First-principles data

* Hf$_{0.5}$Zr$_{0.5}$O$_2$ (polar orthorhombic, No. 29) doped with Sr and Nb on 6.25% and 12.5% of the cation sites respectively, stress-free, one SQS (Hf$_{13}$Zr$_{13}$Nb$_4$Sr$_2$O$_{64}$), homogeneous switching, polar layers become spacers and spacers become polar: r²SCAN (remark: not checked against measurements) energy offset of the reversed-polarization state from the starting state, without dopant migration 6.5 meV per formula unit, switched charge density along c divided by two (P$_s$) 48.1 μC/cm2